Relaxed structures from a DFT study of these cases:
- SiCl4 adsorbed on amorphous HfO2 with 6.7 OH per nm²
- the reaction SiCl4 → SiCl3* + Cl* on amorphous HfO2 with 6.7 OH per nm²
- the reaction O-H* + SiCl4 → O-SiCl3* + HCl on amorphous HfO2 with 6.7 OH per nm²

They can include metastable forms and reference structures, such as a clean host or a free molecule. Learned potentials proposed many of the starting structures, and made any amorphous part.

A slab (Cl4H14Hf28O63Si), relaxed in r2SCAN+rVV10 with the first 49 atoms held:
110
Lattice="11.0452 0 0 -0.3012 10.8186 0 0 0 30" pbc="T T F"
H 3.936 6.808 6
O 4.146 7.474 6.655
H 0.503 1.544 7.021
H 2.618 3.776 7.006
O 1.034 0.885 7.479
O 1.971 3.436 7.627
H 6.892 8.544 7.691
O 1.544 9.102 7.87
O 9.528 8.735 8.066
Hf 3.057 7.979 8.209
H 4.377 10.627 8.22
O 2.018 6.307 8.3
O 4.565 9.685 8.312
O 6.901 8.256 8.61
Hf -0.088 9.996 8.558
O 10.165 4.413 8.75
Hf 2.333 1.742 8.914
O 4.261 1.958 8.916
Hf 1.026 4.792 8.981
H 6.879 6.044 8.958
O 9.872 0.572 9.287
O 6.962 5.309 9.578
O 7.57 2.533 9.751
Hf 8.725 8.243 9.782
O 1.72 0.124 9.932
Hf 5.617 9.168 10.042
O 1.548 3.061 10.13
Hf 8.717 4.309 10.109
O 3.958 7.954 10.117
Hf 5.618 2.347 10.356
O 9.403 6.454 10.39
O 10.53 9.066 10.431
O 5.564 0.263 10.567
Hf 8.797 1.012 10.78
O 7.66 9.826 10.836
O 0.983 5.385 10.872
O 5.046 4.194 10.951
O 6.887 7.56 10.973
O 9.74 2.813 11.216
Hf 6.206 5.764 11.69
O 1.466 8.172 11.661
Hf 0.732 10.249 11.7
Hf -0.152 6.857 11.828
Hf 0.517 3.438 11.92
O 7.726 4.499 11.956
O 4.279 2.08 12.061
O 6.846 1.814 12.203
Hf 3.387 7.977 12.179
O 5.192 9.052 12.168
O 9.958 0.172 12.266
O 0.977 1.499 12.331
O 4.161 6.122 12.358
Hf 5.157 0.296 12.638
O 10.257 5.047 12.588
O 2.787 10.194 12.553
Hf 7.39 8.709 12.74
Hf 4.024 3.94 12.818
O 9.432 8.086 12.797
O 2.058 4.018 13.207
O 6.74 6.915 13.468
O 6.7 10.474 13.479
Hf 7.45 3.151 13.593
O 5.779 4.317 13.608
O 0.442 9.903 13.719
O 0.43 6.809 13.946
Hf 10.768 1.069 13.984
O -0.046 3.191 14.223
O 8.857 1.76 14.263
O 3.054 8.131 14.254
O 4.481 0.065 14.543
Hf 10.16 5.13 14.556
O 3.841 2.75 14.832
O 8.258 4.713 14.807
Hf 10.151 8.615 14.752
O 7.963 8.797 14.807
Hf 2.252 10.131 14.758
O 1.611 1.205 14.963
O 6.538 1.903 15.027
H 5.687 4.962 15.01
Hf 7.898 0.162 15.141
Hf 1.887 3.252 15.161
O 3.155 5.215 15.293
Hf 7.397 6.76 15.392
Hf 1.963 6.896 15.357
O 9.623 10.537 15.374
O 9.456 6.843 15.596
O 5.796 5.441 15.891
O 0.999 8.663 15.856
Hf 4.867 1.446 15.976
O 0.647 5.097 15.989
O 3.364 0.035 16.697
O 6.502 0.016 16.684
H 0.425 5.074 16.936
O 6.696 7.819 16.903
H 6.092 9.923 17.016
Hf 4.176 4.977 17.098
O 2.525 3.482 17.195
Cl 0.004 2.316 17.302
O 2.769 6.636 17.296
H 2.757 0.16 17.435
O 5.135 3.042 17.391
H 6.189 7.306 17.57
H 6 3.13 17.805
H 2.735 7.221 18.056
O 5.313 6.059 18.354
Si 1.647 3.245 18.553
Cl 0.294 4.715 19.182
H 5.126 6.146 19.29
Cl 1.885 1.528 19.664
Cl 3.297 4.318 19.674

A slab (Cl4H14Hf28O63Si), relaxed in r2SCAN+rVV10 with the first 49 atoms held:
110
Lattice="11.0452 0 0 -0.3012 10.8186 0 0 0 30" pbc="T T F"
H 3.936 6.808 6
O 4.146 7.474 6.655
H 0.503 1.544 7.021
H 2.618 3.776 7.006
O 1.034 0.885 7.479
O 1.971 3.436 7.627
H 6.892 8.544 7.691
O 1.544 9.102 7.87
O 9.528 8.735 8.066
Hf 3.057 7.979 8.209
H 4.377 10.627 8.22
O 2.018 6.307 8.3
O 4.565 9.685 8.312
O 6.901 8.256 8.61
Hf -0.088 9.996 8.558
O 10.165 4.413 8.75
Hf 2.333 1.742 8.914
O 4.261 1.958 8.916
Hf 1.026 4.792 8.981
H 6.879 6.044 8.958
O 9.872 0.572 9.287
O 6.962 5.309 9.578
O 7.57 2.533 9.751
Hf 8.725 8.243 9.782
O 1.72 0.124 9.932
Hf 5.617 9.168 10.042
O 1.548 3.061 10.13
Hf 8.717 4.309 10.109
O 3.958 7.954 10.117
Hf 5.618 2.347 10.356
O 9.403 6.454 10.39
O 10.53 9.066 10.431
O 5.564 0.263 10.567
Hf 8.797 1.012 10.78
O 7.66 9.826 10.836
O 0.983 5.385 10.872
O 5.046 4.194 10.951
O 6.887 7.56 10.973
O 9.74 2.813 11.216
Hf 6.206 5.764 11.69
O 1.466 8.172 11.661
Hf 0.732 10.249 11.7
Hf -0.152 6.857 11.828
Hf 0.517 3.438 11.92
O 7.726 4.499 11.956
O 4.279 2.08 12.061
O 6.846 1.814 12.203
Hf 3.387 7.977 12.179
O 5.192 9.052 12.168
O 9.963 0.185 12.262
O 0.999 1.496 12.36
O 4.18 6.143 12.362
O 10.286 5.047 12.605
O 2.784 10.191 12.574
Hf 5.14 0.31 12.655
Hf 7.382 8.708 12.748
Hf 4.037 3.943 12.802
O 9.403 8.112 12.822
O 2.059 4.107 13.16
O 6.791 6.874 13.43
O 6.697 10.47 13.5
Hf 7.42 3.166 13.595
O 5.786 4.383 13.615
O 0.432 9.909 13.735
O 0.409 6.857 13.932
Hf 10.753 1.066 13.997
O -0.047 3.151 14.194
O 8.825 1.777 14.317
O 3.004 8.095 14.252
O 4.456 0.111 14.563
O 3.829 2.751 14.577
Hf 10.289 5.147 14.594
O 8.298 4.738 14.824
Hf 10.151 8.619 14.767
Hf 2.251 10.101 14.765
O 7.864 8.71 14.904
O 6.462 1.937 15.002
O 1.524 1.203 15.081
Hf 1.907 3.313 15.076
H 5.534 5.244 15.08
Hf 7.811 0.216 15.169
Hf 7.502 6.63 15.287
O 3.242 5.157 15.388
Hf 1.938 6.827 15.408
O 9.54 10.522 15.373
O 9.518 6.838 15.628
O 0.805 4.988 15.84
O 5.755 5.705 15.937
O 0.969 8.625 15.869
Hf 4.7 1.598 15.966
O 6.414 0.186 16.742
O 3.088 10.793 16.7
O 2.996 2.929 16.917
H 6.359 3.441 17.104
O 5.418 3.263 17.197
Hf 4.125 4.977 17.182
O 3.018 6.863 17.199
H 5.868 10.217 17.238
O 7.216 7.266 17.345
H 2.743 0.097 17.402
H 2.604 2.849 17.801
H 6.488 6.787 17.878
H 2.895 7.373 18.006
H 7.884 7.592 17.955
O 5.377 6.035 18.586
Cl 2.761 4.542 19.234
Si 5.28 6.559 20.09
Cl 3.663 7.784 20.378
Cl 6.921 7.766 20.447
Cl 5.339 5.128 21.514

A slab (Cl4H14Hf28O63Si), relaxed in r2SCAN+rVV10 with the first 49 atoms held:
110
Lattice="11.0452 0 0 -0.3012 10.8186 0 0 0 30" pbc="T T F"
H 3.936 6.808 6
O 4.146 7.474 6.655
H 0.503 1.544 7.021
H 2.618 3.776 7.006
O 1.034 0.885 7.479
O 1.971 3.436 7.627
H 6.892 8.544 7.691
O 1.544 9.102 7.87
O 9.528 8.735 8.066
Hf 3.057 7.979 8.209
H 4.377 10.627 8.22
O 2.018 6.307 8.3
O 4.565 9.685 8.312
O 6.901 8.256 8.61
Hf -0.088 9.996 8.558
O 10.165 4.413 8.75
Hf 2.333 1.742 8.914
O 4.261 1.958 8.916
Hf 1.026 4.792 8.981
H 6.879 6.044 8.958
O 9.872 0.572 9.287
O 6.962 5.309 9.578
O 7.57 2.533 9.751
Hf 8.725 8.243 9.782
O 1.72 0.124 9.932
Hf 5.617 9.168 10.042
O 1.548 3.061 10.13
Hf 8.717 4.309 10.109
O 3.958 7.954 10.117
Hf 5.618 2.347 10.356
O 9.403 6.454 10.39
O 10.53 9.066 10.431
O 5.564 0.263 10.567
Hf 8.797 1.012 10.78
O 7.66 9.826 10.836
O 0.983 5.385 10.872
O 5.046 4.194 10.951
O 6.887 7.56 10.973
O 9.74 2.813 11.216
Hf 6.206 5.764 11.69
O 1.466 8.172 11.661
Hf 0.732 10.249 11.7
Hf -0.152 6.857 11.828
Hf 0.517 3.438 11.92
O 7.726 4.499 11.956
O 4.279 2.08 12.061
O 6.846 1.814 12.203
Hf 3.387 7.977 12.179
O 5.192 9.052 12.168
O 9.957 0.173 12.259
O 0.983 1.479 12.336
O 4.177 6.12 12.328
Hf 5.166 0.306 12.644
O 10.289 5.04 12.579
O 2.799 10.184 12.557
Hf 4.017 3.998 12.76
O 9.396 8.12 12.807
Hf 7.376 8.676 12.772
O 2.079 3.885 13.16
O 6.786 6.842 13.487
O 6.693 10.445 13.519
Hf 7.486 3.123 13.596
O 5.78 4.249 13.562
O 0.45 9.917 13.729
O 0.407 6.869 13.89
Hf 10.776 1.063 13.981
O -0.086 3.15 14.203
O 8.848 1.723 14.286
O 3.027 8.132 14.252
O 4.431 0.194 14.536
Hf 10.236 5.152 14.561
O 8.285 4.707 14.78
H 5.79 4.851 14.808
Hf 10.153 8.614 14.757
Hf 2.255 10.108 14.76
O 7.878 8.729 14.924
O 6.517 1.88 15.026
O 3.211 5.251 14.964
O 1.556 1.239 15.065
Hf 1.844 3.319 15.147
Hf 7.895 0.146 15.178
O 3.887 2.912 15.226
Hf 7.455 6.628 15.421
Hf 1.908 6.83 15.364
O 9.601 10.518 15.376
O 9.49 6.841 15.536
O 5.866 5.283 15.746
O 0.761 5.043 15.795
O 0.985 8.635 15.847
Hf 4.908 1.407 16.09
Hf 4.171 4.771 16.691
H 5.753 8.488 16.703
O 3.13 10.734 16.687
O 6.573 0.104 16.804
O 6.077 7.591 16.854
O 2.42 3.599 17.208
O 2.934 6.467 17.161
O 5.119 2.979 17.542
H 2.69 10.585 17.529
H 6.438 10.379 17.602
H 1.746 4.11 17.672
Cl 7.989 5.916 17.939
H 3.205 7.089 17.863
H 5.949 3.121 18.01
O 5.177 5.763 18.363
Si 6.196 7.234 18.597
Cl 7.564 8.966 18.823
Cl 4.421 8.496 18.979
H 5.192 5.32 19.224
Cl 6.461 6.652 20.644

A slab (Cl4H14Hf28O63Si), relaxed in r2SCAN+rVV10 with the first 49 atoms held:
110
Lattice="11.0452 0 0 -0.3012 10.8186 0 0 0 30" pbc="T T F"
H 3.936 6.808 6
O 4.146 7.474 6.655
H 0.503 1.544 7.021
H 2.618 3.776 7.006
O 1.034 0.885 7.479
O 1.971 3.436 7.627
H 6.892 8.544 7.691
O 1.544 9.102 7.87
O 9.528 8.735 8.066
Hf 3.057 7.979 8.209
H 4.377 10.627 8.22
O 2.018 6.307 8.3
O 4.565 9.685 8.312
O 6.901 8.256 8.61
Hf -0.088 9.996 8.558
O 10.165 4.413 8.75
Hf 2.333 1.742 8.914
O 4.261 1.958 8.916
Hf 1.026 4.792 8.981
H 6.879 6.044 8.958
O 9.872 0.572 9.287
O 6.962 5.309 9.578
O 7.57 2.533 9.751
Hf 8.725 8.243 9.782
O 1.72 0.124 9.932
Hf 5.617 9.168 10.042
O 1.548 3.061 10.13
Hf 8.717 4.309 10.109
O 3.958 7.954 10.117
Hf 5.618 2.347 10.356
O 9.403 6.454 10.39
O 10.53 9.066 10.431
O 5.564 0.263 10.567
Hf 8.797 1.012 10.78
O 7.66 9.826 10.836
O 0.983 5.385 10.872
O 5.046 4.194 10.951
O 6.887 7.56 10.973
O 9.74 2.813 11.216
Hf 6.206 5.764 11.69
O 1.466 8.172 11.661
Hf 0.732 10.249 11.7
Hf -0.152 6.857 11.828
Hf 0.517 3.438 11.92
O 7.726 4.499 11.956
O 4.279 2.08 12.061
O 6.846 1.814 12.203
Hf 3.387 7.977 12.179
O 5.192 9.052 12.168
O 9.974 0.18 12.241
O 1.004 1.487 12.335
O 4.165 6.115 12.321
Hf 5.158 0.292 12.638
O 10.346 5.049 12.634
O 2.794 10.197 12.558
Hf 7.413 8.695 12.747
Hf 4.035 3.977 12.795
O 9.402 8.068 12.879
O 2.086 3.958 13.15
O 6.687 6.912 13.406
O 6.733 10.454 13.498
Hf 7.482 3.139 13.561
O 5.802 4.328 13.594
O 0.434 9.9 13.738
Hf 10.797 1.083 13.971
O 0.341 6.883 14.032
O -0.037 3.155 14.216
O 2.991 8.098 14.235
O 8.865 1.785 14.262
O 4.504 0.067 14.547
O 8.301 4.853 14.585
Hf 10.318 5.095 14.641
H 5.711 5.053 14.77
Hf 2.263 10.093 14.754
O 3.918 2.82 14.931
O 7.909 8.672 14.916
Hf 10.207 8.653 14.916
O 6.546 1.891 15.003
O 1.569 1.227 15.066
Hf 1.934 3.319 15.122
O 3.284 5.27 15.078
Hf 7.897 0.191 15.15
Hf 7.501 6.599 15.223
O 9.591 10.576 15.304
Hf 1.946 6.819 15.462
O 5.848 5.527 15.705
O 0.905 5 15.767
O 9.563 6.769 15.901
O 1.059 8.716 15.865
Hf 4.88 1.432 15.995
O 3.115 10.813 16.703
O 6.556 0.125 16.764
Hf 4.299 4.875 16.841
O 2.623 3.547 17.184
O 3.211 6.663 17.161
O 7.584 6.739 17.316
H 2.788 0.092 17.425
O 5.253 3.007 17.395
Cl 9.347 4.368 17.394
H 6.182 10.196 17.366
H 6.144 3.115 17.748
H 1.902 3.926 17.707
Si 9.299 6.655 17.726
Cl 9.416 8.894 17.69
H 6.873 6.359 17.901
H 3.212 7.126 18.003
Cl 0.413 6.619 18.14
O 5.353 5.664 18.401
H 5.578 5.235 19.23
Cl 8.821 6.468 19.795

A slab (Cl3H13Hf28O63Si), relaxed in r2SCAN+rVV10 with the first 49 atoms held:
108
Lattice="11.0452 0 0 -0.3012 10.8186 0 0 0 30" pbc="T T F"
H 3.936 6.808 6
O 4.147 7.473 6.655
H 0.503 1.544 7.021
H 2.618 3.776 7.005
O 1.034 0.885 7.479
O 1.971 3.436 7.627
H 6.892 8.544 7.691
O 1.544 9.102 7.87
O 9.528 8.735 8.066
Hf 3.057 7.979 8.209
H 4.377 10.627 8.22
O 2.018 6.307 8.3
O 4.565 9.685 8.312
O 6.901 8.257 8.61
Hf -0.088 9.996 8.559
O 10.165 4.413 8.75
Hf 2.333 1.742 8.914
O 4.261 1.958 8.916
Hf 1.026 4.792 8.981
H 6.879 6.044 8.958
O 9.872 0.572 9.287
O 6.962 5.309 9.578
O 7.571 2.533 9.751
Hf 8.725 8.243 9.782
O 1.72 0.124 9.932
Hf 5.617 9.168 10.042
O 1.548 3.061 10.13
Hf 8.717 4.309 10.109
O 3.958 7.954 10.117
Hf 5.618 2.347 10.356
O 9.403 6.454 10.389
O 10.53 9.066 10.431
O 5.564 0.263 10.567
Hf 8.797 1.012 10.78
O 7.66 9.826 10.836
O 0.983 5.385 10.872
O 5.046 4.194 10.951
O 6.887 7.56 10.973
O 9.74 2.813 11.216
Hf 6.206 5.764 11.69
O 1.466 8.172 11.661
Hf 0.733 10.249 11.7
Hf -0.152 6.857 11.828
Hf 0.517 3.438 11.92
O 7.726 4.499 11.956
O 4.279 2.079 12.061
O 6.846 1.814 12.203
Hf 3.387 7.977 12.179
O 5.192 9.052 12.168
O 9.965 0.177 12.257
O 0.995 1.489 12.346
O 4.18 6.12 12.345
O 2.789 10.189 12.55
Hf 5.158 0.297 12.637
O 10.287 5.042 12.59
Hf 7.388 8.694 12.748
Hf 4.039 3.97 12.808
O 9.408 8.104 12.808
O 2.078 3.975 13.153
O 6.761 6.878 13.461
O 6.71 10.463 13.483
Hf 7.477 3.137 13.589
O 5.799 4.302 13.612
O 0.445 9.91 13.729
O 0.396 6.867 13.915
Hf 10.782 1.069 13.987
O -0.064 3.16 14.203
O 3.007 8.118 14.243
O 8.855 1.744 14.285
O 4.466 0.066 14.537
Hf 10.249 5.151 14.575
O 8.288 4.721 14.811
Hf 10.154 8.613 14.767
Hf 2.245 10.088 14.762
H 5.725 4.964 14.936
O 7.909 8.745 14.868
O 6.53 1.875 15.011
O 3.875 2.826 14.983
Hf 7.892 0.148 15.148
O 1.55 1.233 15.078
Hf 1.872 3.335 15.124
O 3.215 5.249 15.098
Hf 7.472 6.64 15.349
Hf 1.917 6.813 15.368
O 9.605 10.528 15.369
O 9.494 6.833 15.61
O 0.755 5.035 15.824
O 5.836 5.418 15.848
O 0.984 8.64 15.86
Hf 4.87 1.415 15.989
O 6.512 0.049 16.735
O 3.091 10.772 16.7
Hf 4.183 4.819 16.903
O 2.445 3.54 17.192
O 2.919 6.573 17.208
O 7.027 7.417 17.184
H 6.034 10.054 17.221
H 2.759 0.106 17.408
O 5.065 2.91 17.458
H 1.733 4.011 17.641
H 2.897 7.073 18.025
H 5.574 2.998 18.269
Cl 9.09 9.209 18.424
Si 7.665 7.745 18.58
O 4.855 5.345 18.667
H 4.98 6.148 19.173
Cl 8.526 6.133 19.475
Cl 6.199 8.467 19.83

A slab (Cl4H14Hf28O63Si), relaxed in r2SCAN+rVV10 with the first 49 atoms held:
110
Lattice="11.0452 0 0 -0.3012 10.8186 0 0 0 30" pbc="T T F"
H 3.936 6.808 6
O 4.146 7.474 6.655
H 0.503 1.544 7.021
H 2.618 3.776 7.006
O 1.034 0.885 7.479
O 1.971 3.436 7.627
H 6.892 8.544 7.691
O 1.544 9.102 7.87
O 9.528 8.735 8.066
Hf 3.057 7.979 8.209
H 4.377 10.627 8.22
O 2.018 6.307 8.3
O 4.565 9.685 8.312
O 6.901 8.256 8.61
Hf -0.088 9.996 8.558
O 10.165 4.413 8.75
Hf 2.333 1.742 8.914
O 4.261 1.958 8.916
Hf 1.026 4.792 8.981
H 6.879 6.044 8.958
O 9.872 0.572 9.287
O 6.962 5.309 9.578
O 7.57 2.533 9.751
Hf 8.725 8.243 9.782
O 1.72 0.124 9.932
Hf 5.617 9.168 10.042
O 1.548 3.061 10.13
Hf 8.717 4.309 10.109
O 3.958 7.954 10.117
Hf 5.618 2.347 10.356
O 9.403 6.454 10.39
O 10.53 9.066 10.431
O 5.564 0.263 10.567
Hf 8.797 1.012 10.78
O 7.66 9.826 10.836
O 0.983 5.385 10.872
O 5.046 4.194 10.951
O 6.887 7.56 10.973
O 9.74 2.813 11.216
Hf 6.206 5.764 11.69
O 1.466 8.172 11.661
Hf 0.732 10.249 11.7
Hf -0.152 6.857 11.828
Hf 0.517 3.438 11.92
O 7.726 4.499 11.956
O 4.279 2.08 12.061
O 6.846 1.814 12.203
Hf 3.387 7.977 12.179
O 5.192 9.052 12.168
O 9.963 0.185 12.262
O 0.999 1.497 12.361
O 4.179 6.142 12.36
O 10.286 5.047 12.606
O 2.784 10.191 12.573
Hf 5.14 0.31 12.655
Hf 7.383 8.708 12.748
Hf 4.037 3.944 12.802
O 9.404 8.112 12.823
O 2.059 4.106 13.16
O 6.792 6.875 13.431
O 6.697 10.469 13.499
Hf 7.42 3.165 13.595
O 5.786 4.384 13.615
O 0.433 9.909 13.735
O 0.41 6.857 13.933
Hf 10.752 1.066 13.998
O -0.048 3.151 14.196
O 8.825 1.777 14.318
O 3.004 8.095 14.252
O 4.455 0.109 14.563
O 3.829 2.75 14.576
Hf 10.29 5.148 14.595
O 8.298 4.739 14.825
Hf 10.152 8.619 14.768
Hf 2.251 10.1 14.766
O 7.864 8.711 14.903
O 6.462 1.936 15.001
O 1.524 1.204 15.082
Hf 1.906 3.313 15.076
H 5.537 5.241 15.076
Hf 7.811 0.215 15.168
Hf 7.502 6.63 15.287
O 3.242 5.156 15.385
Hf 1.94 6.828 15.41
O 9.541 10.522 15.373
O 9.519 6.839 15.629
O 0.806 4.988 15.841
O 5.756 5.702 15.934
O 0.97 8.625 15.871
Hf 4.7 1.597 15.965
O 6.415 0.186 16.741
O 3.087 10.793 16.701
O 2.998 2.927 16.916
H 6.36 3.438 17.111
O 5.418 3.259 17.198
Hf 4.127 4.973 17.179
O 3.033 6.868 17.194
H 5.869 10.215 17.235
O 7.215 7.268 17.347
H 2.742 0.097 17.403
H 2.604 2.843 17.798
H 6.491 6.779 17.874
H 2.909 7.372 18.005
H 7.888 7.572 17.963
O 5.387 6.011 18.586
Cl 2.743 4.555 19.222
Si 5.309 6.512 20.098
Cl 3.723 7.772 20.403
Cl 6.983 7.666 20.468
Cl 5.332 5.058 21.498
